{"formula": "LiYb2Cl5", "sg": "C2/c", "xc": "r2SCAN meta-GGA", "rms atomic displacement of lithium per Cartesian direction at 298 K [Å]": 0.170, "rms atomic displacement of ytterbium per Cartesian direction at 298 K [Å]": 0.123, "rms atomic displacement of chlorine per Cartesian direction at 298 K [Å]": 0.123}
{"formula": "Ca2CuF6", "sg": "Cmce, no. 64", "xc": "r2SCAN meta-GGA", "specific heat at constant volume at 298 K [J/g·K]": 0.749}